Calculated properties

[DFT-LDA] TiMoN₂(112̄0) (space group P3̄m1), 9.9 Å film: work function = 3.77 eV
[vdW-DF-C09] IrSi2 (space group Fm-3m), (111) surface, 13.1 Å film: work function = 5.00 eV